InGa3As2SbP [Pm], 2 + 2 superlattice; DFT (PBEsol); average nearest-neighbor distance around Sb (CN = 4): 2.631 Å; average nearest-neighbor distance around P (CN = 4): 2.471 Å